Crystal, Symmetry, System, Theory, Remark, Result
Ag₂Ca, "Imma, no. 74", +3% equibiaxial strain in (010), LDA, -, "near-Fermi-level density of states (DOS, window half-width ≈ 0.2 eV) 0.353 states/eV per atom; E_strain 16.25 meV/atom; mean in-plane stress σ∥ (positive = tensile) 3.883 GPa"
NbN2F4, P-1, -, HSE06+D3(BJ), without LO-TO splitting, highest Γ-point phonon frequency 2476 cm-1
MnHf₄, "I4/m, no. 87", -, PBEsol, without LO-TO splitting, highest Γ-point phonon frequency 208 cm-1
Cd₆S₂Te₃Se, "P1, no. 1", -, HSE06, -, mean atomic volume 30.7 A^3/atom
Ti3Mo2, R-3m, "+2% biaxial strain in the (0001) plane, other dimensions held", HSE06, -, calculated energy gap 0.00 eV
NbTlNa₂O₄, "I4̄2m, no. 121", -, HSE06, -, calculated energy gap 4.57 eV
Ir4PdAuZn6, I4/mmm, -, HSEsol, -, "near-Fermi-level density of states (DOS, window half-width ≈ 0.4 eV) 0.275 states/eV per atom"
rock salt yttrium(III) nitride, -, applied [001]–[110] shear of +1.2%, SG4, without LO-TO splitting, highest Γ-point phonon frequency 198 cm-1
Zn₂Cd₃Te₅, "R3m, no. 160", under uniaxial strain of -1.5% in the [112̄0] direction, HSE06, -, lattice constant a 4.519 Å; unit cell dimension c 55.83 Å; ρ_calc 5.639 g/cm^3; average nearest-neighbour interatomic distance 2.738 Å; shortest bond length from Te to its first coordination sphere 2.660 Å; d_max from Te to its first coordination shell 2.832 Å
InTi₂YC, "P4/mmm, no. 123", -, SOGGA, without LO-TO splitting, highest Γ-point phonon frequency 613 cm-1
MoN2, P63/mmc, +2.4% uniaxial strain along [11-20], r2SCAN, -, "E_strain 7.136 meV/atom; σ (uniaxial, tension positive) 10.08 GPa"
AlNi₂Ta, "Fm3̄m, no. 225", -, r2SCAN+SOC, -, "near-Fermi-level density of states (DOS, window half-width ≈ 0.2 eV) 0.562 states/eV per atom"